First-principles data

When the aqueous equilibrium [WO2(OH)2(H2O)2] + C2H4O3 ⇌ [WO(C2H2O3)(OH)2(H2O)] + 2 H2O (ligand, in any protonation state: glycolate) is calculated with LC-ωPBE-D3(BJ)/SMD//B3LYP-D4 with no outer waters (remark: not checked against measurements, and ωB97M-V/SMD's mean absolute error on binding constants is 8.1 log units), the log10(Keq) at T = 25 °C is 5.4. We ran ωB97M-V/SMD//B3LYP-D4 with 12 explicit outer waters plus a DLPNO-CCSD(T) correction found without them on the aqueous equilibrium [Ge(C2O4)(OH)2(H2O)2] + C2H2O4 ⇌ [Ge(C2O4)2(H2O)2] + 2 H2O (ligand, in any protonation state: oxalate) (remark: not checked against measurements, and ωB97M-V/SMD's mean absolute error on binding constants is 1.8 log units) and found that its log10(Keq) at T = 25 °C is 7.0. We ran ωB97M-V/C-PCM//B3LYP-D4 with no outer waters on the aqueous equilibrium [VO2(H2O)4]⁺ + C2H5NO2 ⇌ [VO(C2H5NO2)(OH)2(H2O)2]⁺ + H2O (ligand, in any protonation state: glycinate) (remark: not checked against measurements, and ωB97M-V/SMD's mean absolute error on binding constants is 8.1 log units) and found that its log10(Keq) at T = 25 °C is 9.7. We ran r²SCAN-D4/SMD//B3LYP-D4 with no outer waters and a literature proton hydration energy on [TaO(OH)3(H2O)2](aq) + H⁺(aq) + Br⁻(aq) = [TaBr(OH)4(H2O)](aq) + H2O (remark: not checked against measurements, and ωB97M-V/SMD's mean absolute error on binding constants is 8.1 log units) and found that its log10(Keq) at T = 25 °C is 5.4. We ran ωB97M-V/SMD//B3LYP-D4 with no outer waters on the aqueous speciation reaction [MoF2(OH)2(H2O)2] + HF = [MoF3(OH)(H2O)2] + H2O (remark: not checked against measurements, and ωB97M-V/SMD's mean absolute error on binding constants is 8.1 log units) and found that its log10(Keq) at T = 25 °C is 6.5 and its standard reaction Gibbs energy at 25 °C is -37.3 kJ/mol. When the uptake of one C2H5NO2 molecule by [TaO(OH)3(H2O)2](aq) to produce [TaO(C2H4NO2)(OH)2(H2O)](aq) with loss of 2 H2O (ligand, in any protonation state: glycinate) is calculated with ωB97M-V/SMD//B3LYP-D4 with 12 explicit outer waters plus a DLPNO-CCSD(T) correction found without them (remark: not checked against measurements, and ωB97M-V/SMD's mean absolute error on binding constants is 1.8 log units), the log10(Keq) at T = 25 °C is 3.6. When the aqueous equilibrium [TeOF5]⁻ + HF ⇌ [TeF6(OH)]⁻ is calculated with r²SCAN-D4/SMD//B3LYP-D4 with no outer waters (remark: not checked against measurements, and ωB97M-V/SMD's mean absolute error on binding constants is 8.1 log units), the log10(Keq) at T = 25 °C is -9.4. We ran ωB97M-V/SMD//B3LYP-D4 with no outer waters on complex formation in water (H2O2 + [Hf(HO2)(O2)(OH)3(H2O)]²⁻ → [Hf(HO2)2(O2)(OH)2]²⁻ + 2 H2O) (ligand, in any protonation state: peroxide) (remark: not checked against measurements, and ωB97M-V/SMD's mean absolute error on binding constants is 8.1 log units) and found that its log10(Keq) at T = 25 °C is 3.3 and its standard reaction Gibbs energy at 25 °C is -18.7 kJ/mol. We ran PBE0-D3(BJ)/SMD//B3LYP-D4 with 12 explicit outer waters on the aqueous speciation reaction [MoOF3(OH)(H2O)] + HF = [MoOF4(H2O)] + H2O (remark: not checked against measurements, and ωB97M-V/SMD's mean absolute error on binding constants is 1.8 log units; a species often fell apart among outer waters) and found that its log10(Keq) at T = 25 °C is -3.8. When the aqueous equilibrium [MoCl(OH)3(H2O)2] + Cl⁻ + H⁺ ⇌ [MoOCl2(H2O)3] + H2O is calculated with PBE0-D3(BJ)/SMD//B3LYP-D4 with no outer waters and a literature proton hydration energy (remark: not checked against measurements, and ωB97M-V/SMD's mean absolute error on binding constants is 8.1 log units), the log10(Keq) at T = 25 °C is 7.1. We ran r²SCAN-D4/SMD//B3LYP-D4 with 12 explicit outer waters on the reaction [Sn(OH)6]²⁻ + C2H4O2 ⇌ [Sn(C2H3O2)(OH)5]²⁻ + H2O in aqueous solution (ligand, in any protonation state: acetate) (remark: not checked against measurements, and ωB97M-V/SMD's mean absolute error on binding constants is 1.8 log units) and found that its log10(Keq) at T = 25 °C is 4.0. We ran r²SCAN-D4/SMD//B3LYP-D4 with 12 explicit outer waters on the solution-phase exchange [AsO2(OH)2]⁻ + H2O2 ⇄ [AsO2(HO2)(OH)]⁻ + H2O (solvent: water) (ligand, in any protonation state: peroxide) (remark: not checked against measurements, and ωB97M-V/SMD's mean absolute error on binding constants is 1.8 log units) and found that its log10(Keq) at T = 25 °C is -2.9.